Simulation summary

1. ZrRuIrSi2 (I-4m2): HSE06 hybrid DFT DOS within ~0.2 eV of E_F 0.326 states/eV per atom
2. Mg2CdHgTe4 (Pm): DFT (PBEsol) softest optical mode frequency at q = 0 (negative if unstable) 20.82 cm⁻¹
3. CuSi (Immm), pressurized to 10 GPa: HSE06 hybrid DFT (remark: without LO-TO splitting) ω_max(Γ) 485 cm⁻¹
4. Ru3Pt (Pm-3m): HSE06 hybrid DFT softest optical mode frequency at q = 0 (negative if unstable) 138.7 cm⁻¹